Simulation summary

ordered CdTe₀.₂₅S₀.₇₅ (#215) by SCAN+rVV10 => E_mix (ref. CdTe and CdS, both F4̄3m) 33.37 meV/atom
Cd2TeS (P-4m2) by Stillinger-Weber (force field) => E_mix (ref. CdTe and CdS, both F4̄3m) 37.15 meV/atom